{"compound": "amorphous indium zinc oxide with an atomic In:Zn ratio of 1:2", "system": "O atom (bonded to 4 In; 3.14 Å from the defect) at an O vacancy holding one H (charge +1; as H on metal; the missing O was bonded to 3 In and 1 Zn; nearest metals Zn at 2.1 Å, In at 2.1 Å, In at 2.6 Å, In at 3.1 Å and In at 3.2 Å)", "method": "r2SCAN meta-GGA", "remark": "not checked against measurements; a learned potential made the glass; without the cell's charged background, about 0.2 eV higher per unit of positive charge; with the core hole its sign may differ", "O 1s XPS binding energy shift (initial-state approximation) referenced to the mean of all O sites in the defect-free film [eV]": -0.23, "initial-state oxygen 1s core-electron binding energy minus that of the same atom without the defect [eV]": 0.22}
{"compound": "a-InGaZnO (In:Ga:Zn = 1:1:2)", "system": "O atom (bonded to 2 In and 2 Zn; 2.50 Å from the defect) at interstitial H (charge -1; as H on metal; nearest metals Zn at 1.8 Å, In at 1.9 Å, Zn at 2.9 Å, Ga at 3.0 Å and Zn at 3.2 Å)", "method": "r2SCAN meta-GGA", "remark": "not checked against measurements; a learned potential made the glass; usually not the lowest form at this charge; without the cell's charged background, about 0.2 eV higher per unit of positive charge; with the core hole its sign may differ", "O 1s XPS binding energy shift (initial-state approximation) referenced to the mean of all O sites in the defect-free film [eV]": -0.15, "initial-state oxygen 1s core-electron binding energy minus that of the same atom without the defect [eV]": -0.29}
{"compound": "amorphous indium zinc oxide with an atomic In:Zn ratio of 1:5", "system": "O atom (neighbours Zn at 1.95 Å (which has 4 O), Zn at 1.96 Å (4 O), Zn at 1.98 Å (4 O), Zn at 2.04 Å (4 O)), pristine structure from quench run 1", "method": "r2SCAN meta-GGA", "remark": "not checked against measurements; a learned potential made the glass", "O 1s XPS binding energy shift (initial-state approximation) referenced to the mean of all O sites in the defect-free film [eV]": 0.23}
{"compound": "a-InGaZnO (In:Ga:Zn = 3:1:2)", "system": "O atom (bonded to 1 In, 1 Ga and 1 Zn; 3.12 Å from the defect) at interstitial H (charge -1; as a hydroxyl; nearest metals In at 2.6 Å, In at 2.6 Å, Ga at 2.7 Å, Zn at 2.8 Å and In at 3.1 Å)", "method": "r2SCAN meta-GGA", "remark": "not checked against measurements; a learned potential made the glass; it may ionize in a larger cell; metals trap two of the electrons, and in HSE06 such forms are almost never as stable as charge +1; without the cell's charged background, about 0.2 eV higher per unit of positive charge; with the core hole its sign may differ", "O 1s XPS binding energy shift (initial-state approximation) referenced to the mean of all O sites in the defect-free film [eV]": -0.59, "initial-state oxygen 1s core-electron binding energy minus that of the same atom without the defect [eV]": -0.43}